r2SCAN+rVV10 with dielectric-dependent hybrid r2SCAN band edges predicts that a cubic cadmium sulfide (110)/zinc telluride (110) stack (remark: this method missed its lab check) has a CBM of CdS relative to ZnTe of -1.13 eV.
r2SCAN+rVV10 with dielectric-dependent hybrid r2SCAN band edges gives an indium phosphide (110)/copper gallium telluride (110) stack (remark: this method missed its lab check) a CBM of InP relative to CuGaTe₂ of -0.40 eV.
DFT-HSE06 predicts that F-43m AlP(110) on F-43m GaAs(110) (remark: this method missed its lab check) has a CBM of AlP relative to GaAs of -0.27 eV.
r2SCAN+rVV10 with HSE06 band edges predicts that a zinc telluride (110)/gallium antimonide (110) stack (remark: this method missed its lab check) has a CBM of ZnTe relative to GaSb of 0.65 eV. Experiment gives the interface of GaSb with ZnTe a conduction band offset of 1.25 eV (in size, crystalline ZnTe on GaSb(110), photoemission).
r2SCAN+rVV10 with dielectric-dependent hybrid r2SCAN band edges gives a copper indium diselenide (110)/germanium (110) stack (remark: this method missed its lab check) a CBM of CuInSe₂ relative to Ge of -0.61 eV. As measured, the interface of Ge with CuInSe2 has a conduction band offset of 0.25 eV (in size, amorphous Ge on fractured CuInSe2, staggered gaps, photoemission).